DFT results

Compound	Space group	Case	Theory	Remark	Formation enthalpy [eV per atom]
Hg2GeSiP4	I-4	-	SG4	-	-0.03
Ba4AsTe2Br	I4/mmm, no. 139	-	hybrid DFT (HSE06)	-	-1.92
ordered Ge0.5Si0.5O2	Cm, no. 8	Cm-type order, 50% pairs of dissimilar atoms	MACE-MPA-0 (machine-learned potential)	-	-2.37
Bi6O8S	R-3	-	WC	doubtful: it includes the strain energy of another functional's geometry	-1.14